With r2SCAN + Boltzmann transport with a constant mean free path, we obtain for Li2Sn5 (P4/mbm) (r²SCAN geometry) (remark: this method missed its lab check; a component's sign depends on the scattering that is assumed; the bands' parts of the mean Hall coefficient nearly cancel, so unequal scattering could change even its sign) an initial slope dρ_H/dB of the ordinary Hall resistivity for B ∥ a at 295 K (negative if electron-like) of 0.289 ×10⁻¹⁰ m³/C, an initial slope dρ_H/dB of the ordinary Hall resistivity at 295 K for B ∥ c (negative if electron-like) of -0.141 ×10⁻¹⁰ m³/C and a direction-averaged initial slope dρ_H/dB of the ordinary Hall resistivity at 295 K (negative if electron-like) of 0.146 ×10⁻¹⁰ m³/C.